Computed values

According to PW6B95-D3(BJ)//ωB97X-D3(BJ), the gas-phase PtF₆···Al(CH₃)₃ adduct formed prior to ligand exchange to Pt(CH₃)F₅ and Al(CH₃)₂F (triplet state) (remark: not checked against measurements; strong spin-orbit coupling is left out) has an enthalpy at 298 K relative to the separated reactants of -446.4 kJ/mol.
At the PW6B95-D3(BJ)//ωB97X-D3(BJ) level, the reactant complex of the gas-phase reaction MoCp2 + SiH3OH → MoH(OSiH3)Cp2 (triplet; second reactant: a molecular model of a lone silanol, in its smallest model; surface modeled: silica) (remark: not checked against measurements) shows an enthalpy at 298 K relative to the separated reactants of -26.8 kJ/mol.
At the r²SCAN-D4//ωB97X-D3(BJ) level, the product complex of the gas-phase ligand exchange Cu(acac)2 + AlH3 → CuH(acac) + AlH2(acac) (doublet; acac: acetylacetonate) (remark: not checked against measurements) shows an enthalpy at 298 K relative to the separated reactants of -212.5 kJ/mol.
At the PBE0-D3(BJ)//ωB97X-D3(BJ) level, the reactant complex of the gas-phase ligand exchange MoH2Cp2 + BCl3 → MoHCp2Cl + BHCl2 (singlet) (remark: not checked against measurements) shows an enthalpy at 298 K relative to the separated reactants of -45.8 kJ/mol.